Calculated properties

- marcasite-type osmium ditelluride: DFT (r2SCAN) mean Os Bader volume 19.9 Å³, mean Te Bader volume 24.9 Å³
- Cr8 Hf1 Ta3 (#156): DFT (r2SCAN) mean Hf Bader volume 13.2 Å³, mean Ta Bader volume 15.8 Å³, mean Cr Bader volume 13.3 Å³
- Ba2 Cu1 Ga6 Ir1 (#166): DFT (r2SCAN) mean Ba Bader volume 27.7 Å³, mean Ir Bader volume 25.1 Å³, mean Cu Bader volume 18.8 Å³, mean Ga Bader volume 20.2 Å³
- Cl7 Cs3 Mg2 (#139): r2SCAN+rVV10 mean Cs Bader volume 35.8 Å³, mean Mg Bader volume 5.6 Å³, mean Cl Bader volume 31.1 Å³
- F4 Mn1 Sn1 (#2): r2SCAN+U mean Mn Bader volume 10.1 Å³, mean Sn Bader volume 21.0 Å³, mean F Bader volume 14.1 Å³
- Cr2 Mn1 S2 Se2 (#216): DFT (r2SCAN) mean Mn Bader volume 14.7 Å³, mean Cr Bader volume 10.3 Å³, mean Se Bader volume 27.2 Å³, mean S Bader volume 25.0 Å³
- RbHg2BSe4 (I222): r2SCAN+rVV10 mean Rb Bader volume 27.0 Å³, mean Hg Bader volume 26.6 Å³, mean B Bader volume 6.8 Å³, mean Se Bader volume 31.3 Å³
- Rb3NaPb2F9 (P-3m1): DFT (r2SCAN) mean Rb Bader volume 27.9 Å³, mean Na Bader volume 7.8 Å³, mean Pb Bader volume 18.4 Å³, mean F Bader volume 17.7 Å³
- Ru12 Si7 Zr2 (#174): DFT (r2SCAN) mean Zr Bader volume 14.2 Å³, mean Ru Bader volume 16.5 Å³, mean Si Bader volume 10.5 Å³
- Ga3 In1 Ir4 Sr2 (#115): DFT (r2SCAN) mean Sr Bader volume 17.5 Å³, mean Ir Bader volume 25.4 Å³, mean In Bader volume 17.9 Å³, mean Ga Bader volume 14.4 Å³
- Li3FeV(PO4)2(OH)2 (P1): r2SCAN+U mean Li Bader volume 3.1 Å³, mean Fe Bader volume 9.4 Å³, mean V Bader volume 8.2 Å³, mean H Bader volume 2.0 Å³, mean P Bader volume 2.8 Å³, mean O Bader volume 14.7 Å³
- Al3 Cu1 Pd2 Sc3 (#189): DFT (r2SCAN) mean Sc Bader volume 11.1 Å³, mean Pd Bader volume 27.0 Å³, mean Cu Bader volume 25.0 Å³, mean Al Bader volume 13.9 Å³
- La1 Pt1 Sn2 (#63): DFT (r2SCAN) mean La Bader volume 23.5 Å³, mean Pt Bader volume 26.1 Å³, mean Sn Bader volume 24.9 Å³
- Ag3Pt3Te8 (R-3m): r2SCAN+rVV10 mean Ag Bader volume 23.4 Å³, mean Pt Bader volume 20.9 Å³, mean Te Bader volume 30.8 Å³
- C17H13NO3 (#2): r2SCAN+rVV10 mean C Bader volume 9.9 Å³, mean H Bader volume 6.5 Å³, mean O Bader volume 15.7 Å³, mean N Bader volume 16.1 Å³
- Na2AgSb (Cmcm): r2SCAN+rVV10 mean Na Bader volume 10.7 Å³, mean Ag Bader volume 31.0 Å³, mean Sb Bader volume 50.3 Å³
- Co1 Mg14 O16 V1 (#47): r2SCAN+U mean Mg Bader volume 4.5 Å³, mean Co Bader volume 8.8 Å³, mean V Bader volume 9.3 Å³, mean O Bader volume 13.7 Å³
- Ag3ZrCl7 (Cm): r2SCAN+rVV10 mean Ag Bader volume 21.8 Å³, mean Zr Bader volume 11.8 Å³, mean Cl Bader volume 28.7 Å³
- PrPdSb (P63/mmc): DFT (r2SCAN) mean Pr Bader volume 21.4 Å³, mean Pd Bader volume 23.6 Å³, mean Sb Bader volume 29.6 Å³
- C13H15ClN2O6 (#4): r2SCAN+rVV10 mean C Bader volume 8.4 Å³, mean H Bader volume 5.6 Å³, mean O Bader volume 16.0 Å³, mean N Bader volume 10.4 Å³, mean Cl Bader volume 30.3 Å³
- Br6 K2 Sn1 Tl1 (#14): r2SCAN+rVV10 mean K Bader volume 22.5 Å³, mean Tl Bader volume 30.7 Å³, mean Sn Bader volume 18.6 Å³, mean Br Bader volume 41.4 Å³
- ordered MoAs0.5P0.5 (#44): DFT (r2SCAN) mean Mo Bader volume 14.3 Å³, mean As Bader volume 17.0 Å³, mean P Bader volume 15.7 Å³
- Al4 La1 Pd2 Si1 (#129): DFT (r2SCAN) mean La Bader volume 21.6 Å³, mean Pd Bader volume 31.2 Å³, mean Al Bader volume 9.2 Å³, mean Si Bader volume 27.4 Å³
- Co3 Pd5 (#65): DFT (r2SCAN) mean Co Bader volume 11.1 Å³, mean Pd Bader volume 15.3 Å³
- Ir1 La8 Sn2 (#12): DFT (r2SCAN) mean La Bader volume 29.3 Å³, mean Ir Bader volume 35.2 Å³, mean Sn Bader volume 41.6 Å³
- Al1 Ba3 Pd3 (#63): DFT (r2SCAN) mean Ba Bader volume 29.3 Å³, mean Pd Bader volume 30.6 Å³, mean Al Bader volume 18.7 Å³
- Al1 Ru1 Sc2 (#123): DFT (r2SCAN) mean Sc Bader volume 11.0 Å³, mean Ru Bader volume 25.2 Å³, mean Al Bader volume 24.3 Å³
- Ba2 Cu1 Pd1 Sn4 (#38): DFT (r2SCAN) mean Ba Bader volume 27.7 Å³, mean Pd Bader volume 24.4 Å³, mean Cu Bader volume 18.9 Å³, mean Sn Bader volume 30.8 Å³
- Al2 Co1 Ni1 Rh2 Ti2 (#115): DFT (r2SCAN) mean Ti Bader volume 9.2 Å³, mean Co Bader volume 15.3 Å³, mean Ni Bader volume 15.3 Å³, mean Rh Bader volume 22.3 Å³, mean Al Bader volume 6.6 Å³
- Bi1 F6 Y1 (#225): DFT (r2SCAN) mean Y Bader volume 12.6 Å³, mean Bi Bader volume 17.8 Å³, mean F Bader volume 18.4 Å³
- Hf4Ru12C3 (P4/mmm): DFT (r2SCAN) mean Hf Bader volume 12.3 Å³, mean Ru Bader volume 15.8 Å³, mean C Bader volume 7.4 Å³
- TbScGe (I4/mmm): DFT (r2SCAN) mean Tb Bader volume 20.4 Å³, mean Sc Bader volume 14.6 Å³, mean Ge Bader volume 33.9 Å³